DFT results

r2SCAN run on trigonal Cd₄Ta₂O₉ (P3̄c1, No. 165) finished: mean specific surface energy of the Wulff polyhedron = 0.93 J/m^2, dominant facet family's share of the equilibrium crystal shape (ECS) area = 37 %, ECS flatness = 1.265, elongation of the Wulff shape = 1, particle sphericity from the Wulff construction = 0.89, formation energy of a 5 nm nanoparticle = -2.061 eV atom⁻¹
r2SCAN+rVV10 run on eulytite-type Bi₄Ge₃O₁₂ finished: magnetization M = 0.00 μB/atom
r2SCAN run on orthorhombic Mo₃NiB₃ (Cmcm, No. 63) finished: magnetization M = 0.00 μB/atom
r2SCAN run on triclinic Ti₄SnO₁₀ (1̄11) surface (P1̄, No. 2) finished: valence band maximum below the vacuum level = 7.92 eV
PBEsol run on rhombohedral Sc₂Zr₅O₁₃ (R3, No. 146) finished: E_f = -3.52 eV atom⁻¹
HSE06+D3 run on tetragonal AgAl₃As₂Te₂ (P4̄m2, No. 115) finished: E_f = -0.44 eV atom⁻¹
r2SCAN run on orthorhombic BaAg₂ (Imma, No. 74) finished: magnetization M = 0.00 μB/atom
PBEsol run on rhombohedral Th₂CN (R3̄m, No. 166) finished: magnetization M = 0.00 μB/atom